r²SCAN run on amorphous InGaZnO4, O atom (bonded to 3 In and 1 Ga; 2.28 Å from the defect) at an O vacancy (charge +2; the missing O was bonded to 3 In and 1 Ga; nearest metals Ga at 2.1 Å, In at 2.3 Å, In at 2.4 Å, In at 2.5 Å and Zn at 3.1 Å) (remark: such values missed their lab check; a learned potential made the glass; includes a lasting rearrangement of the glass) finished: ¹⁷O quadrupole coupling constant (C_Q) = 3.09 MHz, asymmetry ηQ of the quadrupole coupling tensor = 0.84